Simulation summary

Cr4InAgTe8 (F-43m) | r2SCAN+rVV10 | minimum chromium–tellurium bond distance d_min: 2.71 angstrom | minimum silver–tellurium bond distance d_min: 2.75 angstrom | minimum indium–tellurium bond distance d_min: 2.79 angstrom
CdYKCl6 (P-31c) | r2SCAN+rVV10 | minimum cadmium–chlorine bond distance d_min: 2.63 angstrom | minimum yttrium–chlorine bond distance d_min: 2.64 angstrom | minimum potassium–chlorine bond distance d_min: 3.09 angstrom
Mg3SrSi3 (Cmcm) | DFT-r2SCAN | nearest-neighbour Si–Si distance: 2.37 angstrom | minimum magnesium–silicon bond distance d_min: 2.71 angstrom | minimum strontium–silicon bond distance d_min: 3.17 angstrom
Mg2GeBr6 (P-31m) | r2SCAN+rVV10 | minimum magnesium–bromine bond distance d_min: 2.68 angstrom | minimum germanium–bromine bond distance d_min: 2.80 angstrom
Nb2Zr5 (I4/mmm) | DFT-r2SCAN | nearest-neighbour Nb–Nb distance: 2.78 angstrom | minimum zirconium–niobium bond distance d_min: 3.00 angstrom | nearest-neighbour Zr–Zr distance: 3.18 angstrom
Be2Nb (Fd-3m) | DFT-r2SCAN | nearest-neighbour Be–Be distance: 2.31 angstrom | minimum niobium–beryllium bond distance d_min: 2.71 angstrom
VF3 (P21/c) | r2SCAN+U | minimum vanadium–fluorine bond distance d_min: 1.90 angstrom
ZnAu2MgBa (I-4m2) | DFT-r2SCAN | minimum gold–zinc bond distance d_min: 2.71 angstrom | minimum magnesium–gold bond distance d_min: 2.71 angstrom | minimum barium–gold bond distance d_min: 3.45 angstrom
Zn2Ni3La2 (C2/m) | DFT-r2SCAN | minimum nickel–zinc bond distance d_min: 2.42 angstrom | minimum lanthanum–nickel bond distance d_min: 2.63 angstrom
Sn2Ca3 (P4/mbm) | DFT-r2SCAN | nearest-neighbour Sn–Sn distance: 2.91 angstrom | minimum calcium–tin bond distance d_min: 3.28 angstrom
PaAgCsTe3 (P21/m) | r2SCAN+rVV10 | minimum silver–tellurium bond distance d_min: 2.85 angstrom | minimum protactinium–tellurium bond distance d_min: 3.01 angstrom | minimum cesium–tellurium bond distance d_min: 3.79 angstrom
C10H16FeN6O2 (Cc) | r2SCAN+rVV10 | minimum carbon–hydrogen bond distance d_min: 1.07 angstrom | minimum oxygen–nitrogen bond distance d_min: 1.19 angstrom | minimum carbon–nitrogen bond distance d_min: 1.36 angstrom | minimum iron–nitrogen bond distance d_min: 1.62 angstrom
Pt3Pd4 (C2/m) | DFT-r2SCAN | nearest-neighbour Pd–Pd distance: 2.58 angstrom | minimum palladium–platinum bond distance d_min: 2.61 angstrom | nearest-neighbour Pt–Pt distance: 2.63 angstrom
Zn2Ag4Sr3 (C2/m) | DFT-r2SCAN | minimum silver–zinc bond distance d_min: 2.62 angstrom | minimum strontium–silver bond distance d_min: 3.37 angstrom
SiC2N6H12F6 (C2/m) | r2SCAN+rVV10 | minimum nitrogen–hydrogen bond distance d_min: 1.01 angstrom | minimum carbon–nitrogen bond distance d_min: 1.33 angstrom | minimum silicon–fluorine bond distance d_min: 1.69 angstrom
C26H36MnN2O14 (P-1) | r2SCAN+rVV10 | minimum hydrogen–oxygen bond distance d_min: 0.97 angstrom | minimum hydrogen–carbon bond distance d_min: 1.08 angstrom | minimum carbon–oxygen bond distance d_min: 1.26 angstrom | minimum nitrogen–carbon bond distance d_min: 1.34 angstrom | nearest-neighbour C–C distance: 1.38 angstrom | minimum manganese–oxygen bond distance d_min: 2.14 angstrom